When the band of the bend of OH bonded to Si (one mode per cell) at the reacting site before the step O-H* + SiMe3(NMe2) → O-SiMe3* + HNMe2 on Si(100)-(2×1) with 0.5 ML OH and 0.5 ML H (one of each on every dimer, OH all on one side of the row) (lateral cell size 1.2 nm²) is calculated with rev-vdW-DF2, the harmonic frequency is 881 cm-1.

When the band of the bend of OH bonded to Si (mixed with the Si-O stretch of OH bonded to Si; the 3rd highest in wavenumber of 3 such; 2 modes per cell) at the reacting site before the step O-H* + SiH3(NiPr2) → O-SiH3* + HNiPr2 on amorphous SiO2 with 4.1 OH per nm² (1.5 nm² cell) is calculated with r2SCAN+rVV10 (remark: such values missed their lab check in r2SCAN+rVV10; one small patch, and a learned potential made the glass; less sure, as it couples to atoms that were held), the harmonic freq. (intensity-weighted avg.) is 861 cm-1.